DFT results

- elementary step CHCHCHC* + * → CCHCHC* + H* on Ru(101̄1): RPBE//rev-vdW-DF2 (remark: not checked against measurements) reaction energy E_rxn, non-interacting separate adsorbates -0.38 eV